Calculations on Y2Mn2O7 (space group No. 227) with r2SCAN+U yield a formation energy from the elements of -2.9 eV/atom.
With r2SCAN, we obtain for a (110)-oriented surface of alumotantite (AlTaO4) a surface energy per unit area of 1.4 J m⁻².